First-principles data

With r²SCAN+rVV10, we obtain for CsSmS2 in P63/mmc a distance to the next valence band of 0.00 eV.
Calculations on ordered Cd0.5Zn0.5Te0.75Se0.25 in C2 with r²SCAN+rVV10 yield a distance to the next valence band of 0.00 eV.
Calculations on ordered RbI0.75Br0.25 in Cmmm with r²SCAN+rVV10 yield a distance to the next valence band of 0.00 eV.
Calculations on CsRhH4 in C2/c with r2SCAN meta-GGA yield a distance to the next valence band of 0.00 eV.
Calculations on Ba5HfN4F2 in Amm2 with r2SCAN meta-GGA yield a distance to the next valence band of 0.02 eV.
Calculations on Cs2SnBr5F in I4mm with r²SCAN+rVV10 yield a distance to the next valence band of 0.12 eV.
With r²SCAN+rVV10, we obtain for C8H14AgNO5S in P-1 a distance to the next valence band of 0.25 eV.
With r2SCAN meta-GGA, we obtain for PbInO(AsO4) in C2/c a distance to the next valence band of 0.01 eV.
With r²SCAN+rVV10, we obtain for Cs2LiBiCl6 in Fm-3m a distance to the next valence band of 0.52 eV.
With r²SCAN+rVV10, we obtain for C12H11Br2NO4 in P-1 a distance to the next valence band of 0.01 eV.
Calculations on ordered K0.5Na0.5GaCl4 in R-3 with r²SCAN+rVV10 yield a distance to the next valence band of 0.00 eV.
With r²SCAN+rVV10, we obtain for CsAgB2Br8 in P-3 a distance to the next valence band of 0.00 eV.